Within r²SCAN-D4//PBE0-D3(BJ), the gas-phase reaction MoCl(NMe2)4 → Mo(NMe2)4 + Cl (remark: the functionals disagree widely) is found to have a bond dissociation enthalpy, ΔH_298 of 325.4 kJ mol⁻¹.
the gas-phase dissociative ionization e⁻ + Pt(MeCp)Me → PtMe + MeCp⁺ + 2 e⁻ was studied in PBE0-D3(BJ)//ωB97X-D3(BJ) (remark: not checked against measurements; a ground state's spin is unsure), where its 0 K thermochemical threshold energy equals 10.31 eV.
Within rev-vdW-DF2, adsorbed cyclo-C(CH3)CH2CH2CHCH on the (0001) surface of ruthenium (remark: this method missed its lab check) is found to have a formation energy (reference species: CH4(g), H2(g)) of 3.91 eV.
Within ωB97X-D3(BJ), H + HfCl4 → HCl + HfCl3 (abstraction, gas phase) is found to have a q_Hirshfeld(Hf) in product 1 of 0.57 e, a new H–Cl bond length in the second product of 1.28 Å and a H-Cl Mayer BO (bond formed, product 2) of 0.99.